Calculations on orthorhombic TiHf2VSi4 (titanium hafnium vanadium silicide) (Pmmm, no. 47) with MACE-MPA-0 (machine-learned potential) yield a formation energy of -0.40 eV per atom.
With mBJ, we obtain for monoclinic Sc2GeSiO7 (Cm, no. 8) (lattice fixed to that of In2GeSiO7) a calculated band gap of 5.64 eV.